DFT results

compound, space group, case, theory, margin for making hydrogen at pH 7 by DD-RSH-CAM [eV], margin for making oxygen at pH 7 by DD-RSH-CAM [eV], limiting margin for splitting neutral water by DD-RSH-CAM [eV]
(11-20) Zr2N2Se surface, P-3m1, against: water, band alignment in DD-RSH-CAM (as a correction to r²SCAN), 0.77, -0.82, -0.82
thallium oxychloride (TlOCl), Pmmn, "(001) surface plane, against: water", band alignment in DD-RSH-CAM (as a correction to r²SCAN), -2.23, 3.97, -2.23